First-principles data

one-shot HSE06 on r²SCAN+rVV10 orbitals and geometries gives a free-standing (001) film of 6 cation layers cut from antipolar orthorhombic (Pbca) Hf0.5Zr0.5O2 (indexed on a 10.0 × 5.2 × 5.1 Å cell, Hf and Zr in alternate planes, at +1.5% biaxial strain, bare) (remark: not checked against measurements) an E_surf (mean of both faces, relative to the equally strained crystal) of 1.63 J m-2, an excess energy over the strain-free bulk monoclinic polymorph (P21/c) of 539.1 meV per cation and an E_rel of the parent bulk at equal strain (ref. unstrained bulk m-phase, P21/c) of 80.2 meV per cation.
LDA on r²SCAN+rVV10 geometries gives a slab model of the antipolar orthorhombic Pbca ZrO2 (001) surface (free-standing, 8 cation layers) (indexed on a 10.1 × 5.3 × 5.1 Å cell, bare) (remark: not checked against measurements) an E_surf (mean of both faces) of 1.93 J m-2, a relative energy ΔE referenced to monoclinic P21/c bulk of 425.5 meV per cation, a bulk energy of the parent phase with respect to monoclinic P21/c bulk of 26.4 meV per cation and a size of the vacuum-level shift from one face to the other of 0.00 eV.
r²SCAN+rVV10 predicts that a slab model of the monoclinic HfO2 (-111) surface (P21/c, free-standing, 6 cation layers) (2×1 cell, bare) (remark: not checked against measurements) has an E_surf (mean of both faces) of 1.50 J m-2, a relative energy ΔE referenced to monoclinic P21/c bulk of 340.9 meV per cation and a size of the vacuum-level shift from one face to the other of 0.00 eV.